Simulation summary

With r²SCAN+rVV10, we obtain for a free-standing HfO2 slab (parent phase: monoclinic P21/c, orientation: (001), cation layers: 6) (2×1 cell, bare, doped with 2 La for Hf and 1 O vacancy per 53 Å² cell, dopants in the outermost cation layer) (remark: not checked against measurements; includes a lasting rearrangement of the host) a ΔE_sol(La) (hex. La2O3 in, monoclinic HfO2 out) of -0.971 eV per La and a change in vacuum-level offset upon doping (face nearer the dopants minus far face) of -1.82 eV. Calculations on a slab model of the orthorhombic Pca21 Hf0.5Zr0.5O2 (001) surface (free-standing, 6 cation layers) (polar axis c, Hf and Zr in alternate planes, 1×2 cell, with 2 × (OH⁻ added on the positive face and H⁺ added on the negative face), doped with 2 La for Hf and 1 O vacancy per 53 Å² cell, dopants in the middle layers) with r²SCAN on r²SCAN+rVV10 geometries (remark: not checked against measurements; the doped film is only metastable) yield a ΔE_sol(La) (hex. La2O3 in, monoclinic HfO2 out) of 0.381 eV per La.